Calculated properties

Formula  Symmetry  System  Functional  Lowest optical phonon at the zone centre (negative if imaginary) [cm⁻¹]
MgZnO2  P3m1  +3% shear strain between [1-100] and [11-20]  PBE  126.8